Relaxed structures from a DFT study of interstitial Li at the Ga core of the 30° Shockley partial in GaAs (F-43m)

They can include metastable forms and reference structures, such as a clean host or a free molecule. Learned potentials proposed many of the starting structures, and made any amorphous part.

The defect in the dipole's cell (As288Ga288Li, charge +3), relaxed in r2SCAN:
577
Lattice="21.4436 -19.6645 0.9696 20.3312 19.6645 -0.8532 0 0 16.0337" pbc="T T T"
As 12.495 9.399 -0.354
Ga 28.72 10.23 -0.288
As 17.194 6.134 -0.181
Ga 26.442 6.958 -0.188
As 19.486 9.399 -0.166
As 26.422 9.402 -0.204
Ga 14.827 10.209 -0.238
Ga 21.8 10.214 -0.157
As 14.855 12.677 -0.218
Ga 24.113 13.484 -0.153
As 21.906 2.857 -0.06
Ga 17.259 3.684 -0.112
Ga 24.2 3.684 -0.078
As 24.145 6.132 -0.143
Ga 19.511 6.946 -0.147
As 21.803 12.668 -0.128
Ga 17.188 13.488 -0.143
As 17.247 15.948 -0.066
As 24.135 15.936 -0.083
Ga 19.582 16.784 -0.035
As 12.972 -0.455 0.144
Ga 15.217 0.415 0.058
Ga 22.029 0.407 0.058
Li 31.758 -0.98 0.229
Ga 12.989 -2.914 0.287
Ga 26.838 -2.874 0.272
As 29.282 -6.954 0.417
As 31.643 -3.634 0.441
Ga 10.73 -6.298 0.467
Ga 31.62 -6.155 0.513
As 10.758 -3.891 0.474
As 8.393 -7.003 0.592
Ga 6.099 -2.898 0.715
Ga 34.053 -2.85 0.856
As 6.136 -0.425 0.852
Ga 3.899 0.446 0.954
As 41.196 -0.415 1.075
Ga 38.909 0.43 1.126
As 34.133 -0.361 1.223
As 4.221 2.886 1.197
Ga 6.584 3.683 1.265
As 6.636 6.141 1.37
Ga 34.488 3.784 1.496
As 34.53 6.214 1.531
Ga 8.982 6.916 1.561
Ga 11.327 10.229 1.626
As 11.428 2.807 1.684
As 32.188 3.023 1.691
As 13.689 6.127 1.725
Ga 29.892 7.028 1.692
As 29.889 9.457 1.699
As 9.58 -0.619 1.762
Ga 13.743 3.671 1.801
As 27.612 6.156 1.807
Ga 16.015 6.943 1.806
As 16 9.401 1.78
As 22.957 9.397 1.845
Ga 18.324 10.214 1.835
Ga 25.264 10.214 1.809
As 25.26 12.662 1.834
As 18.432 2.86 1.918
As 25.366 2.865 1.932
Ga 20.739 3.678 1.932
Ga 27.646 3.709 1.889
As 20.676 6.129 1.867
Ga 22.983 6.947 1.862
As 18.339 12.672 1.864
Ga 20.659 13.492 1.885
Ga 23.026 16.779 1.949
As 30.011 -0.402 2.046
As 20.707 15.948 1.961
As 16.285 -0.411 2.118
As 23.204 -0.419 2.074
Ga 11.766 0.395 2.077
Ga 18.582 0.413 2.079
Ga 25.485 0.418 2.058
As 18.728 -16.778 2.191
Ga 21.049 -15.948 2.163
As 21.108 -13.496 2.244
As 21.041 -3.683 2.199
Ga 16.413 -2.862 2.22
Ga 23.347 -2.87 2.209
Ga 23.431 -12.682 2.259
Ga 16.508 -12.648 2.305
As 16.505 -10.205 2.331
As 23.449 -10.226 2.29
Ga 18.817 -9.395 2.289
Ga 25.774 -9.422 2.338
As 25.762 -6.962 2.316
As 18.791 -6.945 2.275
Ga 21.101 -6.134 2.262
As 14.12 -3.697 2.307
As 28.035 -3.693 2.309
Ga 28.084 -6.156 2.397
Ga 14.159 -6.148 2.35
Ga 9.555 -3.006 2.405
Ga 30.345 -2.859 2.378
As 30.447 -10.269 2.492
Ga 11.876 -9.422 2.466
As 11.863 -6.985 2.494
Ga 32.153 0.716 2.469
As 32.795 -6.951 2.556
Ga 7.232 -6.195 2.612
Ga 35.139 -6.171 2.748
As 7.249 -3.753 2.666
Ga 7.488 0.414 2.742
As 35.204 -3.706 2.843
Ga 37.558 -2.887 2.919
As 2.826 -0.421 2.96
Ga 0.547 0.429 3.009
As 37.766 -0.427 3.11
Ga 35.501 0.41 3.224
As 7.795 2.825 3.259
As 35.616 2.883 3.44
Ga 10.17 3.58 3.611
As 10.163 6.065 3.598
Ga 33.38 7.017 3.555
Ga 31.075 3.881 3.707
As 31.051 6.286 3.687
Ga 12.491 6.919 3.704
As 12.495 9.396 3.655
Ga 28.729 10.243 3.723
As 14.928 2.855 3.849
As 17.188 6.129 3.829
Ga 26.45 6.968 3.815
As 19.486 9.4 3.843
As 26.427 9.413 3.804
Ga 14.827 10.207 3.772
As 14.851 12.672 3.794
As 21.913 2.86 3.949
As 28.839 2.888 3.867
Ga 17.251 3.674 3.901
Ga 24.205 3.686 3.93
As 24.152 6.136 3.866
Ga 19.507 6.945 3.863
Ga 21.802 10.218 3.852
As 21.813 12.674 3.88
Ga 17.183 13.484 3.87
Ga 24.127 13.495 3.855
As 24.176 15.952 3.924
As 17.24 15.943 3.953
Ga 19.57 16.778 3.98
As 19.769 -0.413 4.08
As 26.628 -0.422 4.09
Ga 15.061 0.412 4.092
Ga 22.058 0.412 4.071
Ga 28.888 0.426 4.087
As 22.186 -16.777 4.158
Ga 17.591 -15.942 4.213
Ga 24.518 -15.95 4.177
As 17.58 -3.683 4.222
As 24.527 -3.692 4.234
Ga 19.88 -2.863 4.195
As 12.736 -0.432 4.199
As 17.645 -13.489 4.289
As 24.585 -13.496 4.265
Ga 19.96 -12.671 4.257
Ga 26.918 -12.69 4.333
As 19.969 -10.217 4.289
Ga 15.355 -9.395 4.347
Ga 22.286 -9.406 4.291
As 15.331 -6.952 4.339
As 22.266 -6.952 4.275
Ga 17.635 -6.132 4.281
Ga 24.584 -6.147 4.305
Ga 12.942 -2.879 4.299
Ga 26.837 -2.87 4.28
As 13.053 -10.22 4.434
As 26.949 -10.227 4.356
As 29.294 -6.945 4.421
As 31.657 -3.595 4.425
Ga 29.283 -9.424 4.468
Ga 10.67 -6.13 4.485
Ga 31.62 -6.09 4.516
As 10.637 -3.654 4.498
As 8.382 -6.98 4.604
Ga 6.167 -2.9 4.718
Ga 34.038 -2.858 4.837
As 6.406 -0.437 4.813
Ga 4.08 0.419 4.931
Ga 32.258 0.671 4.95
As 41.159 -0.422 5.102
As 34.381 -0.433 5.23
Ga 38.888 0.431 5.154
As 4.247 2.875 5.196
Ga 6.598 3.673 5.259
As 6.646 6.135 5.367
Ga 34.522 3.792 5.465
As 34.544 6.221 5.533
As 32.239 3.008 5.648
Ga 8.986 6.919 5.562
Ga 11.326 10.238 5.63
As 11.386 2.784 5.715
As 13.677 6.11 5.738
Ga 29.892 7.034 5.71
As 29.889 9.462 5.717
Ga 13.723 3.647 5.819
Ga 27.655 3.71 5.848
As 27.614 6.158 5.812
Ga 16.006 6.934 5.816
As 15.996 9.394 5.789
Ga 18.321 10.21 5.844
Ga 25.261 10.211 5.818
As 25.254 12.656 5.849
As 18.437 2.861 5.924
As 25.374 2.865 5.94
Ga 20.741 3.68 5.938
As 20.677 6.13 5.875
Ga 22.984 6.947 5.867
As 22.955 9.396 5.853
As 18.339 12.669 5.872
Ga 20.661 13.491 5.892
Ga 23.031 16.786 5.946
As 30.257 -0.349 6.016
As 20.713 15.948 5.966
As 16.306 -0.416 6.068
As 23.21 -0.416 6.102
Ga 18.596 0.414 6.055
Ga 25.496 0.417 6.084
As 18.726 -16.775 6.197
Ga 21.046 -15.943 6.172
As 21.045 -3.68 6.214
Ga 16.413 -2.866 6.214
Ga 23.352 -2.867 6.22
As 21.108 -13.491 6.253
Ga 23.429 -12.672 6.268
Ga 16.518 -12.642 6.307
As 16.51 -10.2 6.343
As 23.453 -10.217 6.298
Ga 18.821 -9.391 6.299
Ga 25.779 -9.411 6.347
As 18.793 -6.942 6.289
As 25.775 -6.949 6.322
Ga 14.164 -6.15 6.344
Ga 21.104 -6.132 6.274
As 14.122 -3.701 6.285
As 28.072 -3.667 6.306
Ga 30.388 -2.8 6.338
Ga 11.627 0.384 6.273
Ga 11.876 -9.423 6.436
As 11.866 -6.988 6.434
Ga 28.1 -6.135 6.395
As 30.449 -10.267 6.496
As 32.791 -6.945 6.551
Ga 7.226 -6.206 6.635
Ga 9.523 -3.004 6.623
As 7.224 -3.769 6.713
Ga 35.134 -6.173 6.761
As 35.192 -3.709 6.841
Ga 37.544 -2.886 6.935
As 2.858 -0.412 6.909
Ga 7.347 0.434 6.943
Ga 0.57 0.429 6.981
As 37.764 -0.425 7.159
Ga 35.516 0.472 7.211
As 9.514 -0.612 7.253
As 7.757 2.852 7.286
As 35.632 2.918 7.439
Ga 33.382 7.031 7.55
Ga 10.148 3.598 7.633
Ga 31.066 3.795 7.65
As 10.154 6.077 7.608
As 31.075 6.226 7.68
Ga 12.487 6.924 7.711
As 12.493 9.4 7.659
Ga 28.72 10.233 7.736
As 17.193 6.135 7.836
Ga 26.444 6.958 7.819
As 26.422 9.403 7.812
Ga 14.827 10.207 7.782
As 14.854 12.673 7.803
As 14.948 2.853 7.856
As 28.82 2.908 7.864
Ga 17.257 3.685 7.905
Ga 24.204 3.685 7.931
As 24.146 6.133 7.875
Ga 19.51 6.947 7.87
As 19.485 9.4 7.853
Ga 21.799 10.215 7.86
As 21.802 12.668 7.89
Ga 17.186 13.486 7.878
Ga 24.112 13.485 7.865
As 24.135 15.937 7.936
Ga 29.01 0.472 7.976
As 21.91 2.858 7.957
As 17.247 15.947 7.96
Ga 19.583 16.782 7.989
As 19.736 -0.409 8.095
As 26.729 -0.409 8.081
Ga 15.214 0.416 8.075
Ga 22.036 0.409 8.084
As 22.192 -16.778 8.161
Ga 24.526 -15.953 8.176
Ga 17.613 -15.931 8.223
As 17.566 -3.677 8.232
As 24.548 -3.679 8.24
Ga 19.87 -2.859 8.203
As 12.969 -0.454 8.161
As 17.653 -13.481 8.296
As 24.588 -13.498 8.265
Ga 19.967 -12.665 8.267
Ga 26.924 -12.7 8.335
As 19.977 -10.213 8.298
Ga 22.293 -9.4 8.3
As 15.317 -6.945 8.35
As 22.277 -6.945 8.283
Ga 17.625 -6.128 8.29
Ga 24.596 -6.137 8.31
Ga 12.989 -2.913 8.305
Ga 26.865 -2.863 8.271
As 13.033 -10.195 8.441
As 26.95 -10.234 8.361
Ga 15.346 -9.391 8.354
As 29.291 -6.948 8.425
As 31.637 -3.607 8.418
Ga 29.282 -9.428 8.473
Ga 10.729 -6.296 8.485
Ga 31.618 -6.103 8.519
As 10.757 -3.89 8.492
As 8.392 -7.001 8.614
Ga 6.099 -2.897 8.734
Ga 33.999 -2.895 8.828
As 6.135 -0.424 8.872
Ga 3.898 0.446 8.977
As 41.211 -0.418 9.112
As 34.286 -0.424 9.152
Ga 38.929 0.43 9.165
As 4.219 2.886 9.215
Ga 6.583 3.684 9.282
As 6.636 6.141 9.387
Ga 34.554 3.804 9.469
As 34.542 6.228 9.532
Ga 32.227 0.682 9.591
Ga 8.981 6.917 9.577
Ga 11.325 10.231 9.638
As 11.427 2.808 9.701
As 32.234 3.059 9.674
As 13.688 6.128 9.741
Ga 29.904 7.01 9.699
As 29.894 9.444 9.719
As 9.579 -0.619 9.779
Ga 13.742 3.672 9.818
As 27.616 6.161 9.819
Ga 16.014 6.944 9.825
As 15.999 9.402 9.8
Ga 25.263 10.214 9.825
As 18.431 2.861 9.933
As 25.373 2.865 9.943
Ga 20.738 3.68 9.946
Ga 27.645 3.719 9.858
As 20.675 6.13 9.883
Ga 22.982 6.948 9.876
As 22.956 9.398 9.861
Ga 18.323 10.214 9.853
As 18.338 12.672 9.883
As 25.26 12.661 9.851
Ga 20.659 13.491 9.905
As 20.709 15.946 9.984
Ga 23.027 16.779 9.969
As 16.281 -0.412 10.135
As 23.24 -0.413 10.091
As 30.155 -0.404 10.08
Ga 11.764 0.396 10.094
Ga 18.577 0.414 10.094
Ga 25.536 0.419 10.061
As 18.738 -16.775 10.208
Ga 21.057 -15.945 10.182
As 21.05 -3.677 10.215
Ga 16.412 -2.862 10.236
Ga 23.36 -2.865 10.221
As 21.112 -13.492 10.262
Ga 23.435 -12.678 10.276
Ga 16.523 -12.641 10.314
As 16.511 -10.199 10.345
As 23.454 -10.221 10.307
Ga 18.823 -9.39 10.304
As 25.773 -6.952 10.33
As 18.796 -6.941 10.291
Ga 21.108 -6.129 10.278
As 14.119 -3.698 10.324
As 28.067 -3.676 10.316
Ga 25.779 -9.415 10.353
Ga 14.159 -6.149 10.367
Ga 28.098 -6.146 10.402
Ga 9.555 -3.005 10.423
Ga 30.398 -2.87 10.367
As 30.447 -10.268 10.506
Ga 11.878 -9.425 10.48
As 11.863 -6.988 10.511
As 32.79 -6.952 10.557
Ga 7.232 -6.194 10.631
As 7.249 -3.752 10.684
Ga 35.13 -6.171 10.765
As 35.18 -3.699 10.841
Ga 7.49 0.415 10.76
Ga 37.536 -2.889 10.936
As 2.828 -0.422 10.986
Ga 0.549 0.429 11.042
As 37.722 -0.421 11.139
Ga 35.469 0.482 11.187
As 7.796 2.826 11.275
As 35.625 2.923 11.453
Ga 10.171 3.58 11.628
As 10.163 6.066 11.614
Ga 33.393 7.007 11.566
Ga 31.034 3.826 11.697
As 31.071 6.242 11.695
Ga 12.492 6.92 11.72
As 12.494 9.397 11.669
Ga 28.731 10.237 11.738
As 17.187 6.128 11.845
Ga 26.447 6.968 11.828
As 26.428 9.413 11.819
Ga 14.824 10.211 11.791
As 14.846 12.68 11.812
As 14.927 2.855 11.866
As 28.799 2.92 11.885
Ga 17.25 3.674 11.917
Ga 24.203 3.689 11.937
As 24.151 6.137 11.879
Ga 19.506 6.944 11.879
As 19.486 9.399 11.86
Ga 21.802 10.217 11.869
As 21.814 12.672 11.897
Ga 17.18 13.488 11.887
Ga 24.128 13.493 11.872
As 24.179 15.951 11.942
Ga 28.939 0.492 12.024
As 21.912 2.86 11.96
As 17.231 15.949 11.968
Ga 19.564 16.78 11.997
As 19.77 -0.413 12.089
As 26.689 -0.42 12.109
Ga 15.059 0.412 12.108
Ga 22.059 0.412 12.073
As 22.187 -16.777 12.181
Ga 17.616 -15.931 12.231
Ga 24.519 -15.95 12.196
As 17.581 -3.684 12.237
As 24.54 -3.684 12.249
Ga 19.881 -2.863 12.208
As 12.734 -0.433 12.216
As 17.647 -13.481 12.306
As 24.584 -13.496 12.283
Ga 19.965 -12.666 12.274
As 19.972 -10.213 12.306
Ga 22.29 -9.402 12.307
As 22.272 -6.947 12.292
Ga 17.635 -6.134 12.296
Ga 24.592 -6.143 12.319
Ga 12.942 -2.88 12.316
Ga 26.857 -2.876 12.282
Ga 26.918 -12.692 12.35
As 13.051 -10.229 12.449
As 26.947 -10.23 12.372
Ga 15.355 -9.4 12.363
As 15.33 -6.956 12.355
As 29.288 -6.952 12.436
As 31.645 -3.631 12.439
Ga 29.28 -9.431 12.483
Ga 10.671 -6.132 12.502
Ga 31.618 -6.126 12.528
As 10.638 -3.656 12.515
As 8.383 -6.985 12.62
Ga 6.169 -2.899 12.736
Ga 34.002 -2.888 12.841
As 6.411 -0.436 12.831
Ga 4.086 0.419 12.949
As 41.13 -0.418 13.123
As 34.263 -0.413 13.165
Ga 38.848 0.435 13.183
As 4.249 2.874 13.214
Ga 6.599 3.673 13.276
As 6.646 6.135 13.384
Ga 34.546 3.797 13.499
Ga 32.204 0.706 13.6
As 34.537 6.223 13.558
Ga 8.987 6.917 13.579
Ga 11.327 10.228 13.649
As 11.386 2.784 13.732
As 32.216 3.074 13.698
Ga 29.898 7.012 13.724
As 29.892 9.445 13.725
Ga 13.723 3.647 13.836
As 13.677 6.111 13.755
As 27.609 6.165 13.829
Ga 16.007 6.934 13.833
As 15.996 9.395 13.805
Ga 25.262 10.208 13.834
As 18.437 2.86 13.939
Ga 27.626 3.725 13.893
As 20.677 6.129 13.89
Ga 22.983 6.946 13.883
As 22.956 9.395 13.869
Ga 18.322 10.21 13.859
As 18.34 12.669 13.886
As 25.255 12.655 13.865
Ga 20.661 13.491 13.907
As 25.357 2.865 13.952
Ga 20.742 3.679 13.953
As 20.713 15.948 13.979
Ga 23.032 16.786 13.96
As 16.305 -0.418 14.081
As 23.202 -0.419 14.1
As 30.139 -0.414 14.113
Ga 18.595 0.412 14.066
Ga 25.483 0.419 14.08
As 18.719 -16.775 14.224
Ga 21.044 -15.944 14.194
As 21.043 -3.682 14.228
Ga 16.413 -2.868 14.229
Ga 23.351 -2.869 14.232
As 21.104 -13.492 14.272
Ga 23.427 -12.675 14.286
Ga 16.519 -12.645 14.329
As 23.449 -10.22 14.316
Ga 18.819 -9.393 14.317
As 25.767 -6.957 14.341
As 18.791 -6.944 14.305
Ga 21.103 -6.134 14.29
As 14.121 -3.704 14.301
As 28.042 -3.686 14.334
Ga 11.629 0.384 14.29
As 16.507 -10.202 14.361
Ga 25.775 -9.418 14.365
Ga 14.163 -6.154 14.36
Ga 28.093 -6.157 14.414
Ga 30.37 -2.915 14.366
As 30.449 -10.269 14.513
Ga 11.877 -9.431 14.454
As 11.866 -6.995 14.45
As 32.794 -6.952 14.568
Ga 7.226 -6.207 14.649
Ga 9.524 -3.004 14.64
As 7.225 -3.769 14.729
Ga 35.131 -6.161 14.779
As 35.175 -3.687 14.861
Ga 37.532 -2.881 14.949
As 2.856 -0.412 14.921
Ga 0.567 0.428 14.99
Ga 7.351 0.435 14.959
As 37.668 -0.414 15.17
As 9.517 -0.613 15.27
Ga 35.391 0.476 15.285
As 7.759 2.853 15.304
As 35.6 2.92 15.489
Ga 10.15 3.598 15.65
As 10.155 6.077 15.626
Ga 33.374 7.024 15.587
As 31.062 6.225 15.71
Ga 12.488 6.922 15.73
Ga 31.031 3.797 15.759
As 14.949 2.852 15.873
As 28.784 2.91 15.892
As 19.731 -0.411 16.106
As 26.637 -0.425 16.096
Ga 28.877 0.478 16.067
As 22.192 -16.779 16.178
Ga 24.526 -15.953 16.193
Ga 17.594 -15.937 16.247
As 17.564 -3.679 16.247
Ga 19.868 -2.861 16.218
As 17.641 -13.487 16.32
As 24.587 -13.499 16.283
Ga 19.959 -12.671 16.286
As 19.97 -10.218 16.316
Ga 22.287 -9.407 16.318
As 22.269 -6.953 16.301
Ga 17.623 -6.13 16.307
Ga 24.586 -6.148 16.33
As 24.529 -3.691 16.258
Ga 26.923 -12.703 16.352
As 26.948 -10.237 16.379
Ga 15.343 -9.395 16.374
As 15.315 -6.948 16.367
As 13.029 -10.201 16.461
Ga 29.281 -9.436 16.493
